DFT results

palladium monosilicide/CdZnTe$_{2}$ (001) Schottky junction | r²SCAN with HSE06 band edges (remark: this method failed a lab check: a barrier's change between two contacts on one III–V crystal; this method failed a lab check: a barrier's change between two nitrides or other such compounds on Si or Ge) | electron barrier: 0.69 eV | hole barrier: 0.79 eV
TaRu/zinc sulfide (001) Schottky junction | r²SCAN with HSE06 band edges (remark: this method failed its lab check) | electron barrier: 1.03 eV | hole barrier: 2.33 eV
BaGeB$_{2}$S$_{6}$ (P1) | r²SCAN | rms displacement along one axis at 0 K (Ba): 0.043 Å | rms displacement along one axis at 0 K (Ge): 0.040 Å | rms displacement along one axis at 0 K (B): 0.059 Å | rms displacement along one axis at 0 K (S): 0.050 Å
Sr$_{5}$Ge$_{5}$Si$_{2}$ (C2/m) | r²SCAN | daylight through a 10 nm film: 39 %
ZnRuCoNb (F-43m) | r²SCAN (remark: The state that began with all its spins parallel has moments of quite other sizes, and lies 22 meV per spin above this order in r2SCAN, which is far less than in the model. So its spins don't follow the model, and none of these values can be relied on) | Neel temperature: 99 K | mean field temperature: 166 K | slowest magnon speed: 44 km/s
magnesiotaaffeite-2N'2S (Al$_{8}$BeMg$_{3}$O$_{16}$) | r²SCAN | strongest Raman line efficiency: 3.3 ×10⁻⁹ per cm per sr | total Raman efficiency: 20 ×10⁻⁹ per cm per sr
CoCO$_{5}$ (P1) | r²SCAN+U+rVV10 | magnetisation: 0.14 T
GaCa$_{6}$N$_{5}$ (P6$_{3}$/mcm), holes | r²SCAN + spin-orbit coupling (remark: The undoped crystal's own electrons and holes change the coefficient by 10 μV/K or more up to 10¹⁹ per cm³ at 900 K, and the second set's often at heavier doping and lower temperature too. Those values, of which some even have their sign reversed, hang on the gap, and on giving electrons and holes the same relaxation time. r2SCAN usually makes a gap too narrow) | highest power factor over relaxation time (300 K): 8.4 ×10¹⁰ W/(m K² s) | highest power factor over relaxation time (600 K): 12 ×10¹⁰ W/(m K² s) | highest power factor over relaxation time (900 K): 12 ×10¹⁰ W/(m K² s)